First-principles data

DFT (r2SCAN) run on orthorhombic La1 S3 Sc1 (Pnma, No. 62) finished: average phonon frequency of the La atoms = 100 cm-1, average phonon frequency of the Sc atoms = 216 cm-1, average phonon frequency of the S atoms = 222 cm-1
DFT (r2SCAN) run on monoclinic Cu3 P1 S1 Se3 (Cm, No. 8), temperature: 300 K finished: phonon thermal conductivity along the a axis = 2.6 W/mK, lattice thermal conductivity along the b axis = 2.9 W/mK, κ_L along c = 3.1 W/mK
HSE06 with spin–orbit coupling run on low-temperature monoclinic barium bismuthate (P2₁/c, No. 14) finished: Seebeck coefficient α (undoped, direction of maximum σ, T = 600 K) = -182 μV/K, Seebeck coefficient α (undoped, direction of maximum σ, T = 900 K) = -128 μV/K, intrinsic Seebeck coefficient along the second most conductive axis at 600 K = -7 μV/K, intrinsic Seebeck coefficient along the second most conductive axis at 900 K = -30 μV/K, thermopower S at 600 K (undoped, direction of third-highest electrical conductivity) = -312 μV/K, thermopower S at 900 K (undoped, direction of third-highest electrical conductivity) = -190 μV/K
DFT (r2SCAN) run on tetragonal Au4 V1 (I4/m, No. 87) finished: magnitude of the spin contribution to the vanadium magnetic moment in the presence of SOC = 2.31 μ_B
DFT (r2SCAN) run on tetragonal PuOBr (plutonium oxybromide) (P4/nmm, No. 129) (remark: without LO-TO splitting) finished: ω_max(Γ) = 486 cm-1
DFT (r2SCAN) run on Sr3LaNb3O12 (R3) (remark: without LO-TO splitting) finished: ω_max(Γ) = 839 cm-1
r2SCAN+rVV10 and r2SCAN run on triclinic In2 Se2 Te2 Zn1 (P1, No. 1) finished: electron Fröhlich parameter α_e = 0.332, binding energy of the electron polaron = 7.6 meV, polaron-renormalized electron effective mass = 0.14 m_0, dimensionless Fröhlich hole–phonon coupling constant = 0.640, E_bind of the hole polaron = 15 meV, average LO phonon energy = 23 meV
hybrid DFT (HSE06) run on orthorhombic Nb1 O5 V1 (Pnma, No. 62), V(2p3/2) photoemission peak finished: electron binding energy with the valence band edge E_v taken as zero = 514.17 eV
DFT (r2SCAN) run on monoclinic Ba1 Np1 O8 P2 (C2/c, No. 15) finished: mass-specific isochoric heat capacity at 298 K = 0.361 J/(g K)
r2SCAN with spin–orbit coupling run on aragonite-type strontium carbonate, negative charge carriers (e⁻) finished: (S²σ/τ)_max at T = 300 K = 4.0 ×10¹⁰ W/(m K² s), (S²σ/τ)_max at T = 600 K = 11 ×10¹⁰ W/(m K² s), (S²σ/τ)_max at T = 900 K = 18 ×10¹⁰ W/(m K² s)
HSE06 with spin–orbit coupling run on tetragonal Bi₂WO₆ (BWO) (P4₂/mnm, No. 136), hole transport finished: thermopower at 900 K for a doping level of 1e+18 cm⁻³ = 665 μV/K, thermopower at 900 K for a doping level of 1e+19 cm⁻³ = 468 μV/K, thermopower at 900 K for a doping level of 1e+20 cm⁻³ = 283 μV/K, thermopower at 900 K for a doping level of 1e+21 cm⁻³ = 148 μV/K
r2SCAN+rVV10 run on monoclinic TiS₃ (titanium trisulfide) (P2₁/m, No. 11), temperature: 300 K finished: percentage ratio of third-order to harmonic forces under classical thermal sampling = 17, four-phonon share of heat-carrying phonon scattering in per cent = 11, 100 × κ_C/(κ_P + κ_C) = 2